DFT results

Q: What does PBEsol give for NbB2 (I41/amd)?
A: The net moment is 0.00 μB/atom.

Task: estimate the r2SCAN result for tetragonal CeRhGeN (No. 129).
Answer: net moment 0.00 μB/atom

Task: estimate the HSE06 result for SrBi2O6 (P-31m).
Answer: net moment 0.00 μB/atom

Q: What does r²SCAN+rVV10 give for monoclinic PbLa$_4$I$_5$ (No. 12)?
A: The net moment is 0.00 μB/atom.